Simulation summary

PBEsol gives NbRuN [P4/nmm] a K0 of 308 GPa. PET-OMat-S (machine-learned potential) predicts that tetragonal In2BAsSb2 [I-4m2] has a K0 of 54 GPa. PBEsol gives rhombohedral TiMoN [R3m] a K0 of 244 GPa. PBEsol gives Cs2AgSbCl6 double perovskite [Fm-3m] a K0 of 31 GPa. PET-OMAD-S (machine-learned potential) predicts that wulfenite (PbMoO4) [I41/a] has a K0 of 70 GPa. Experimentally, it has a bulk modulus of 71 GPa (from elastic constants). PET-OMAD-S (machine-learned potential) gives tetragonal Rb3VO8 [I-42m] a K0 of 34 GPa. PBEsol gives GaAlN2 [R3m] a K0 of 195 GPa. LDA gives L21 TiCu2Al a K0 of 162 GPa.